First-principles data

- HfO2(-111) (monoclinic, hydroxylated, 2.3 terminal OH nm⁻² + 2.3 bridging OH nm⁻²), O atom (bonded to C, and to Hf of the surface) of intact adsorbed benzaldehyde, coverage 0.76 per nm²: PBEsol ΔSCF on r²SCAN+rVV10 geometries (remark: its lab check passed, but had no case like this) O 1s binding energy (referenced to the vacuum level of the adsorbate-free surface, calibrated to one measured line) 537.98 eV, O 1s binding energy shift relative to the substrate peak 2.63 eV
- clean Co(0001), surface Co atom (bonded to 9 Co, and to S of the adsorbate; 0.1 Å above the adsorbate-free surface's top heavy atom; one of 2 alike) beside the adsorbed product of the step EtSH → SEt* + H* (EtSH dissociates at a bond to H), coverage 1.19 per nm²: RPBE ΔSCF on r²SCAN+rVV10 geometries (remark: its lab check passed, but had no case like this; the product may have lower forms; about the mean of a spin-split line) Co 2p3/2 binding energy shift relative to the substrate peak -0.16 eV
- methylated amorphous SiO2 with 2.8 × 10¹⁴ Si-CH3/cm² and 1.4 × 10¹⁴ OH/cm² (SiOCH model), reaction O-H* + MoO2Cl2 → O-MoO2Cl* + HCl at a full inhibitor layer of acetic acid (bound by AcOH + OH* → C2H3O2* + H2O; 0.7 per nm²), 1.45 nm² cell, gas at 10 Pa: transition-state theory on ωB97M-V//r²SCAN+rVV10 (remark: not checked against measurements; one patch of a glass that a learned potential made; the slab may have a lower form; with estimated vibrations) lg(r_net / s⁻¹) per site, competing pathways excluded, T = 250 °C -6.7, lg(r_net / s⁻¹) per site, competing pathways excluded, T = 400 °C -5.2, lg(r_net / s⁻¹) per site, competing pathways excluded, T = 550 °C -4.2
- OH/NH-covered β-Si3N4(0001), with 6.0 OH nm⁻² and 6.0 NH nm⁻², reaction O-H* + MoOF4 → O-MoOF3* + HF, 1.50 nm² cell: rev-vdW-DF2//r²SCAN+rVV10 (remark: not checked against measurements; the slab has a lower form) reaction energy including product desorption, relative to the separated reactants -0.13 eV
- the reaction Ni(tmeda)* → Ni(CH3N(CH3)CH2CHN(CH3)CH3)* + H* on Ni(111), tmeda: tetramethylethylenediamine: rev-vdW-DF2 (remark: this method missed its lab check; the barrier may be too low, as DFT didn't follow the whole path) E_a from the adsorbed reactant 1.49 eV
- gaseous IrCp(PF3), name: (cyclopentadienyl)(trifluorophosphine)iridium: B2GP-PLYP-D3(BJ)//ωB97X-D3(BJ) (remark: the singlet is spin-contaminated, so the true gap may differ much; a ground state's spin is unsure) singlet energy relative to the triplet (without ZPE) 0.06 eV
- low-density a-InGaZnO4 model with ρ = 4.75 g·cm⁻³, O atom (bonded to 1 In, 1 Ga and 1 Zn; to 2 In, 1 Ga and 1 Zn without the defect; 1.90 Å from the defect) at interstitial H (charge -1; as a hydroxyl; nearest metals Ga at 2.3 Å, In at 2.6 Å, Zn at 3.0 Å, Ga at 3.1 Å and In at 3.1 Å): HSE06 on r²SCAN geometries (remark: such values missed their lab check; a learned potential made the glass; metals trap two of the electrons, and in HSE06 such forms are almost never as stable as charge +1) ¹⁷O quadrupole coupling constant (C_Q) -3.95 MHz
- amorphous Al2O3 surface with an OH density of 7.2 nm⁻², reaction Mo(cht)(CO)3 → Mo(cht)(CO)2* + CO (Mo(cht)(CO)3 = tricarbonyl(cycloheptatriene)molybdenum) at a full inhibitor layer of acetic acid (bound by AcOH + OH* → C2H3O2* + H2O; 5.4 per nm²), 1.11 nm² cell, gas at 10 Pa: transition-state theory on HSE06-D3(BJ)//r²SCAN+rVV10 (remark: not checked against measurements; a surface atom is drawn up, over an unknown barrier; from a constrained structure, not a true saddle; one patch of a glass that a learned potential made; the final products' energy is unknown; the reference layer relaxed to a lower form; the slab has a lower form; with estimated vibrations) lg(r_net / s⁻¹) per site, competing pathways excluded, T = 150 °C -41.3, lg(r_net / s⁻¹) per site, competing pathways excluded, T = 250 °C -33.8, lg(r_net / s⁻¹) per site, competing pathways excluded, T = 350 °C -28.7